Calculated properties

DFT (PBE) predicts that NaSmS2 (P4/mmm) (-2.4% biaxial strain in the (001) plane) has a lattice constant a of 3.994 Å, a lattice constant c of 5.616 Å, a density of 4.401 g/cm³, a mean distance to the nearest neighbour of 2.808 Å, a shortest distance from Na to its first shell of neighbours of 2.808 Å and a longest distance from Na to its first shell of neighbours of 2.824 Å.
DFT (PBEsol) gives TaNb4N5 (P-6m2) a lattice constant a of 2.932 Å, a lattice constant c of 14.30 Å, a density of 9.711 g/cm³, a mean distance to the nearest neighbour of 2.214 Å, a shortest distance from Nb to its first shell of neighbours of 2.214 Å and a longest distance from Nb to its first shell of neighbours of 2.222 Å.
DFT (r2SCAN) predicts that GaAlP2 (P3m1) has a lattice constant a of 3.851 Å, a lattice constant c of 12.68 Å, a density of 3.234 g/cm³, a mean distance to the nearest neighbour of 2.362 Å, a shortest distance from Al to its first shell of neighbours of 2.361 Å and a longest distance from Al to its first shell of neighbours of 2.376 Å.
DFT (PBE) gives ordered Sc₀.₂₅Al₀.₇₅N (Cm, No. 8) (Cm configuration, 42% heteroatomic pairs) a lattice constant a of 11.66 Å, a lattice constant b of 3.227 Å, a lattice constant c of 5.631 Å, a density of 3.258 g/cm³ and a mean distance to the nearest neighbour of 1.925 Å.